First-principles data

formula  space group  method  B_0 [GPa]
BaMgAg2In2  P-3m1, no. 164  HSE06  43
NaGaI4  I-4, no. 82  PBEsol  5
TaTiC  Cm  PBEsol  232
Ga4AlInAs2Sb4  C2, no. 5  PBEsol  54
In7P5Sb2  R3m, no. 160  PBEsol  57
Ca3Zn3Bi2SbH3  R3  PET-MAD-S 1.6+D3(BJ) (machine-learned potential)  47
Bi2CrAlO6  R3, no. 146  SevenNet-l3i5 (machine-learned potential)  119
In2Ni2Te  P-6m2, no. 187  r²SCAN  85
W3Ta2C5  P-6m2, no. 187  PBEsol  365
ordered In1.5Ga1.5N2As  P3m1, no. 156  PET-MAD-S 1.6+D3(BJ) (machine-learned potential)  112
Pb3S2Se  Immm, no. 71  PBEsol  58
LiGaS2  I-42d, no. 122  PET-MAD-S 1.6 (machine-learned potential)  46
RbKHgTe  F-43m, no. 216  AM05  18
Li2MgGa  Fm-3m, no. 225  HSE06  34
Bi4Se4IBr3  Cm  PET-OMat-S+D3(BJ) (machine-learned potential)  20
ScAlTa2O8  P2/m, no. 10  PBEsol  214
GaAl4P5  I-4m2  PET-OMAD-S+D3(BJ) (machine-learned potential)  87
NbCo4Ag  F-43m, no. 216  PET-OMat-S (machine-learned potential)  170
PbCd3S4  I-42m  PBEsol  54
B7P2As3Sb2  R3m, no. 160  PBEsol  133
PdAl2  Fm-3m  PET-OMAD-S (machine-learned potential)  122
Zn2Hf2S5O  P1, no. 1  MACE-MPA-0 (machine-learned potential)  55
Ga5P3As2  Cm  r²SCAN  81
ZrTiSi  Fmmm, no. 69  PET-OMat-S (machine-learned potential)  126